Simulation summary

P63/mmc InGaO3(10-12) on Fm-3m BaS(100)
functional: r2SCAN+rVV10 with HSE06 band edges
valence offset (film less substrate): -2.59 eV
conduction offset (film less substrate): -2.36 eV

Ga₂AsP (100) [zincblende (110)] grown on ZnSnP₂ (110)
functional: r2SCAN+rVV10 with dielectric-dependent hybrid r2SCAN band edges
remark: not checked against measurements
valence offset (film less substrate): 0.12 eV
conduction offset (film less substrate): 0.19 eV

GeSe (100) grown on La₂Si₂O₇ (001)
functional: r2SCAN+rVV10 with HSE06 band edges
valence offset (film less substrate): 3.05 eV
conduction offset (film less substrate): -2.56 eV

tetragonal BaTiO₃ (110) grown on InGaP₂ (100) [zincblende (110)]
functional: r2SCAN+rVV10 with HSE06 band edges
valence offset (film less substrate): -3.10 eV
conduction offset (film less substrate): -1.60 eV

CdP₂ (010) grown on Zr₃GeO₈ (001)
functional: r2SCAN+rVV10 with HSE06 band edges
valence offset (film less substrate): 4.38 eV
conduction offset (film less substrate): 0.79 eV

P-4m2 InGaP2(100) [zincblende (110)] on I-42d ZnGeAs2(110)
functional: r2SCAN+rVV10 with dielectric-dependent hybrid r2SCAN band edges
remark: not checked against measurements
valence offset (film less substrate): -0.48 eV
conduction offset (film less substrate): 0.44 eV

P213 RuSi(110) on P-4m2 Ga2AsP(100) [zincblende (110)]
functional: r2SCAN+rVV10 with HSE06 band edges
valence offset (film less substrate): 0.43 eV
conduction offset (film less substrate): -0.63 eV

SnO₂ (100) grown on SnSe (100) (Pnma)
functional: r2SCAN+rVV10 with HSE06 band edges
valence offset (film less substrate): -3.57 eV
conduction offset (film less substrate): -1.70 eV

InGaP₂ (100) [zincblende (110)] grown on CuBr (110)
functional: HSE06
remark: not checked against measurements
valence offset (film less substrate): 0.11 eV
conduction offset (film less substrate): -0.27 eV

LiNbO₂ (0001) grown on Ga₄GeO₈ (201̄)
functional: r2SCAN+rVV10 with HSE06 band edges
valence offset (film less substrate): 4.37 eV
conduction offset (film less substrate): 2.48 eV

Cs₂O (0001) grown on BiF₃ (101)
functional: r2SCAN+rVV10 with HSE06 band edges
valence offset (film less substrate): 5.40 eV

Ca₃GeO (121) grown on trigonal Si₃N₄ (101̄0)
functional: r2SCAN+rVV10 with HSE06 band edges
valence offset (film less substrate): 2.65 eV
conduction offset (film less substrate): -2.89 eV

I-42d MgGeAs2(001) on F-43m CuI(100)
functional: r2SCAN+rVV10 with HSE06 band edges
remark: not checked against measurements
valence offset (film less substrate): -0.40 eV
conduction offset (film less substrate): -1.45 eV

MgGeAs₂ (101) grown on AgAlSe₂ (101), coincidence cell 3
functional: r2SCAN+rVV10 with dielectric-dependent hybrid r2SCAN band edges
remark: this method missed its lab check
valence offset (film less substrate): 0.70 eV
conduction offset (film less substrate): -0.40 eV

Si₃Ge (112) [diamond structure (110)] grown on SiGe (110)
functional: r2SCAN+rVV10 with dielectric-dependent hybrid r2SCAN band edges
remark: not checked against measurements
valence offset (film less substrate): -0.18 eV
conduction offset (film less substrate): -0.40 eV

Zn₂SnO₄ (010) [spinel (110)] grown on Te (101̄0)
functional: r2SCAN+rVV10 with HSE06 band edges
valence offset (film less substrate): -2.37 eV
conduction offset (film less substrate): 0.03 eV